Simulation summary

Within r2SCAN meta-GGA, the (101) surface of BaRh2B2 (I4/mmm) (3.7 Å film) is found to have a work function of 4.1 eV. Within DFT (PBEsol), Cd at the Mg position (Cd(Mg)) (next to 12 Mg) in Mg3Sc2Ru (P4/mmm) (1 in 27) is found to have a density of states within about 0.4 eV of the Fermi energy of 0.462 states/eV per atom. A (001) thin film of AuAgIn (about 9 Å thick, with Sn for the outermost Au) was studied in HSEsol (remark: doubtful), where its density of states within about 0.2 eV of the Fermi energy equals 0.265 states/eV per atom. Ag2Al (P-62m) was studied in r2SCAN meta-GGA, where its mean atomic volume equals 16 Å³ per atom.